Computed values

At the PBEsol on HSE06 geometries level, a N$_{O}$-N$_{O}$ pair in monoclinic zirconium oxide (charge +1, spin 1/2, on the O site with 3 Zr at a mean 2.09 Å and the O site with 3 Zr at a mean 2.09 Å, about C1 symmetry, nucleus: Zr with 6 O at 2.09 to 2.27 Å and 1 N at 2.22 Å, 3.03 Å from the atom with the most spin) (remark: the isotropic part lacks core polarization) shows a ⁹¹Zr dipolar hyperfine term T (A∥ = a$_{iso}$ + 2T) of -6.83 MHz.
According to DD-PBE0 on HSE06 geometries, a Ta$_{Hf}$-Al$_{Zr}$ pair in HZO in Pc (polar orthorhombic phase, Hf and Zr in alternate (001) planes, charge -1, spin 1/2, about C1 symmetry, nucleus: Zr with 7 O at 2.05 to 2.31 Å, 3.43 Å from the atom with the most spin) (remark: hardly checked against measurements for such a metal; the isotropic part lacks core polarization) has a ⁹¹Zr dipolar hyperfine term T (A∥ = a$_{iso}$ + 2T) of 0.31 MHz.
At the r2SCAN on HSE06 geometries level, S on O's site next to Zr on Si's site in α-quartz SiO2 in P3221 (charge -1, spin 1/2, about C1 symmetry, nucleus: Zr with 3 O at 1.97 to 2.00 Å and 1 S at 2.47 Å, part of the defect and with the most spin) (remark: hardly checked against measurements for such a metal; the orbital term is left out, and may be large; the isotropic part lacks core polarization; in a test radical the isotropic part was over 25% off the all-electron value) shows a ⁹¹Zr dipolar hyperfine term T (A∥ = a$_{iso}$ + 2T) of -9.14 MHz.
According to DD-PBE0 on HSE06 geometries, a V$_{O}$-P$_{Si}$ pair in zirconium orthosilicate in I4$_{1}$/amd (charge 0, spin 1/2, about Cs symmetry, nucleus: Zr with 7 O at 2.15 to 2.29 Å, with the most spin) (remark: hardly checked against measurements for such a metal; the orbital term is left out, and may be large; the isotropic part lacks core polarization) has a ⁹¹Zr dipolar hyperfine term T (A∥ = a$_{iso}$ + 2T) of -15.9 MHz.